First-principles data

Compound	Space group	System	Theory	Remark	Result
HfMnZn<sub>2</sub>	P6<sub>3</sub>/mmc	-	r²SCAN	the magnetic order is undecided	largest local moment 3.98 μB; E(lowest non-FM order) − E(FM) -2 meV per magnetic atom
BaPdAl2O5	I212121	-	r²SCAN	-	net magnetization 0.0 μB/atom
Al<sub>3</sub>C<sub>3</sub>Mn	R3m	-	r²SCAN	-	net magnetization 0.0 μB/atom
Cu<sub>2</sub>FeGaS<sub>4</sub>	I-42m	-	r²SCAN	-	net magnetization 0.0 μB/atom
B<sub>4</sub>K<sub>6</sub>Nb<sub>3</sub>O<sub>24</sub>Os<sub>3</sub>	C2/m	-	r²SCAN	-	formation enthalpy -2.2 eV atom⁻¹
AlS<sub>3</sub>SeV	P3m1	-	r²SCAN+rVV10	-	density 3.65 g/cc; energy relative to the most stable decomposition products 176 meV/atom; cohesive energy 4.31 eV atom⁻¹; DOS at the Fermi level 0.35 per eV per atom
Al<sub>3</sub>O<sub>7</sub>Pd<sub>2</sub>	P3	-	r²SCAN	-	volume per atom 10 Å^3/atom
silicon pyrophosphate	C2/c	treated as non-magnetic	r²SCAN	-	formation enthalpy -2.5 eV atom⁻¹
C<sub>3</sub>TaW<sub>2</sub>Zr<sub>2</sub>	I4/mmm	-	r²SCAN	-	net magnetization 0.0 μB/atom
CuO<sub>2</sub>Pd	I4<sub>1</sub>/amd	-	r²SCAN+U	-	density 7.18 g/cc
Si<sub>3</sub>Sr<sub>3</sub>Y<sub>2</sub>	P4/mbm	-	r²SCAN	-	formation enthalpy -0.5 eV atom⁻¹
As<sub>3</sub>AuSiSn<sub>2</sub>	R3m	-	r²SCAN+rVV10	-	volume per atom 26 Å^3/atom
Ca<sub>2</sub>MoNbO<sub>6</sub>	P2<sub>1</sub>/c	-	r²SCAN	-	net magnetization 0.0 μB/atom
FeScTaO5	Pbca	-	r²SCAN+U	-	largest local moment 3.40 μB; saturation magnetisation μ_0M_s 0.00 T; E(lowest non-FM order) − E(FM) -11 meV per magnetic atom
Co<sub>3</sub>Ga<sub>2</sub>Zr	P-3m1	-	r²SCAN	-	volume per atom 13 Å^3/atom
VCrAl	I4mm	-	r²SCAN	-	B<sub>0</sub> 120 GPa